Simulation summary

formula  system  theory  remark  isotropic hyperfine coupling a<sub>iso</sub> of gallium-69 [MHz]  smallest-magnitude principal value of the ⁶⁹Ga hyperfine tensor [MHz]  gallium-69 principal hyperfine parameter A of intermediate magnitude [MHz]  largest-magnitude ⁶⁹Ga A-tensor principal component [MHz]
amorphous In-Ga oxide (In:Ga = 1:2)  Ga atom (neighbours O at 1.85, 1.86, 1.87 and 2.06 Å; H at 1.89 Å; nearest metal Ga at 2.81 Å; 1.45 Å from the defect) at an O vacancy holding one H (charge 0; as H on metal; the missing O was bonded to 1 In and 3 Ga; nearest metals Ga at 1.4 Å, Ga at 2.2 Å, In at 2.3 Å, Ga at 2.7 Å and Ga at 3.3 Å)  LAK on r2SCAN geometries  not checked against measurements; a learned potential made the glass; it may ionize in a larger cell; the isotropic part lacks core polarization; this form is never the stable one in HSE06  204  186  187  241